Simulation summary

Y₂LiSn (space group P4/mmm); PET-OMAD-S (machine-learned potential); single-crystal elastic constant C44 45.83 GPa; isotropic Poisson ratio (VRH) 0.248; aggregate compressional wave velocity VP 4.146 km s⁻¹; transverse acoustic velocity vT in polycrystalline form 2.401 km s⁻¹; θD from elastic constants 273.5 K
ordered SnPbS₁.₅Se₀.₅ (space group Cm); GGA-PBEsol; ΔEf -0.5 eV per atom